First-principles data

At the vdW-DF2 level, ordered PbMg0.5Zn0.5Se2 in Pmmm (on the lattice of Pb2CdZnSe4) shows a density of states within about 0.2 eV of the Fermi level of 0.305 states/eV per atom.
According to optB88-vdW, δ-WN in P-6m2 (+4.5% shear strain between [0001] and [1-100]) has a density of states within about 0.2 eV of the Fermi level of 0.545 states/eV per atom, a mean Fermi velocity of 6.525 10⁵ m/s, an energy relative to the unstrained cell of 6.631 meV/atom and a shear stress of 4.483 GPa.
According to GGA-PBEsol, InAl3NSb3 in Pmm2 has a density of states within about 0.2 eV of the Fermi level of 0.165 states/eV per atom, a Poisson's ratio (Hill average) of 0.357, a longitudinal speed of sound in a polycrystal of 4.209 km/s, a transverse speed of sound in a polycrystal of 1.984 km/s and an elastic Debye temperature of 231.3 K.
According to LDA, Mg2 Ni1 Sr1 in Cmcm (remark: doubtful: the k-mesh, or the interpolation on it, may be too coarse) has a density of states within about 0.2 eV of the Fermi level of 0.675 states/eV per atom.
At the GGA-PBEsol level, Al4 Cu1 Ir1 Ni4 in Cm (-3% biaxial strain in the (100) plane) shows a density of states within about 0.2 eV of the Fermi level of 0.348 states/eV per atom, an energy relative to the unstrained cell of 23.70 meV/atom and a mean in-plane stress, positive in tension of -11.00 GPa.
At the r²SCAN level, Nb1 O4 Zr1 in R-3m shows a density of states within about 0.2 eV of the Fermi level of 1.053 states/eV per atom.
According to SCAN, antiperovskite La3InN (+4.5% biaxial strain in the (001) plane, other dimensions held) has a density of states within about 0.2 eV of the Fermi level of 0.462 states/eV per atom, an energy relative to the unstrained cell of 50.63 meV/atom and a mean in-plane stress, positive in tension of 6.240 GPa.
According to GGA-PBEsol, TiCo in Pm-3m (remark: not the ground state) has a density of states within about 0.2 eV of the Fermi level of 1.112 states/eV per atom, a mean Fermi velocity of 3.162 10⁵ m/s, a spin polarisation near the Fermi level of 13.94 % and a largest spin moment on one atom of 0.756 μB.
According to r²SCAN, Ba1 Gd1 S2 in R-3m (-2.4% biaxial strain in the (0001) plane) has a density of states within about 0.2 eV of the Fermi level of 0.378 states/eV per atom, a mean Fermi velocity of 6.072 10⁵ m/s, a spin polarisation near the Fermi level of -7.00 % and a largest spin moment on one atom of 6.801 μB.
According to r2SCAN-L, Hf8 V1 in I4/mmm (on the lattice of Nb8V) has a density of states within about 0.2 eV of the Fermi level of 1.416 states/eV per atom.
At the vdW-DF-cx level, γ''-NbNi3 in I4/mmm (+1.5% biaxial strain in the (001) plane) shows a density of states within about 0.2 eV of the Fermi level of 0.449 states/eV per atom and a mean Fermi velocity of 3.855 10⁵ m/s.
According to r²SCAN, C2 Cr3 Hf1 N2 in C2/m has a density of states within about 0.2 eV of the Fermi level of 0.392 states/eV per atom.
At the v2-sregTM level, CaRuC in P4/nmm shows a density of states within about 0.2 eV of the Fermi level of 0.441 states/eV per atom.
According to GGA-PBEsol, Al3 Co1 Cu3 Pt1 in P4mm has a density of states within about 0.2 eV of the Fermi level of 0.335 states/eV per atom, a spin polarisation near the Fermi level of 7.83 %, a shear modulus (Hill average) of 51.71 GPa, a Young's modulus (Hill average) of 140.6 GPa, an elastic constant C11 of 177.8 GPa and an elastic constant C12 of 160.5 GPa.
At the PBEsol+SOC level, Bi2 U1 Y1 in P4/mmm shows a density of states within about 0.2 eV of the Fermi level of 1.725 states/eV per atom, a largest spin moment on one atom of 2.039 μB and a largest orbital moment on one atom, in size of 3.718 μB.
According to PBEsol+SOC, Rb3ReH6 in Fm-3m has a density of states within about 0.2 eV of the Fermi level of 0.426 states/eV per atom, a largest spin moment on one atom of 1.667 μB and a largest orbital moment on one atom, in size of 0.490 μB.
At the SCAN level, As1 C2 Ga1 Mn4 in P-6m2 shows a density of states within about 0.2 eV of the Fermi level of 0.450 states/eV per atom, a spin polarisation near the Fermi level of -25.83 % and a largest spin moment on one atom of 2.476 μB.
According to rVV10, Au2 Pd1 Ta3 in P4/mmm has a density of states within about 0.2 eV of the Fermi level of 0.689 states/eV per atom.
At the vdW-DF-C09 level, Ba1 Ge1 Ir1 O6 in P312 (+2% biaxial strain in the (0001) plane) shows a density of states within about 0.2 eV of the Fermi level of 0.673 states/eV per atom, a spin polarisation near the Fermi level of 33.27 % and a largest spin moment on one atom of 0.761 μB.
At the HSE level, C1 Mg1 Mo1 Ti1 in P63mc shows a density of states within about 0.2 eV of the Fermi level of 0.441 states/eV per atom.
According to r²SCAN, Au3 Ga6 Pd1 in P3m1 (at 8 GPa) has a density of states within about 0.2 eV of the Fermi level of 0.273 states/eV per atom.
According to optB86b-vdW, Al1 B2 in P6/mmm (+3% uniaxial strain along [11-20]) has a density of states within about 0.2 eV of the Fermi level of 0.125 states/eV per atom, an energy relative to the unstrained cell of 12.28 meV/atom and a uniaxial stress, positive in tension of 15.26 GPa.
According to HSE12, Co1 Mn2 Pt1 in I-4m2 (remark: doubtful: the run may have ended in a false, metastable or unconverged electronic or spin state) has a density of states within about 0.2 eV of the Fermi level of 0.485 states/eV per atom and a spin polarisation near the Fermi level of -58.85 %.
At the r²SCAN level, Au2 Sb2 Sn1 in R-3m (+3% biaxial strain in the (0001) plane) shows a density of states within about 0.2 eV of the Fermi level of 0.458 states/eV per atom, an energy relative to the unstrained cell of 9.459 meV/atom and a mean in-plane stress, positive in tension of 2.026 GPa.